r2SCAN gives a defect pair of a Zr dopant on a Si site and an interstitial F atom (Zr_{Si}–F_{i}) in alpha-quartz SiO2 (P3_221) (defect charge of -1) an O Bader charge (mean of 2 atoms, 2.1 Å from defect centre) of -1.47 e, a Bader charge of one O atom 2.4 Å from the defect center of -1.47 e, a Bader charge of one Si atom 2.8 Å from the defect center of 3.21 e, a Bader charge of one O atom 3.0 Å from the defect center (lower value of the 2 types at that distance) of -1.62 e, an O QTAIM charge (single atom, 3.0 Å from the defect centre, higher-valued of 2 site types there) of -1.49 e and a Bader charge of one Si atom 3.0 Å from the defect center of 3.22 e.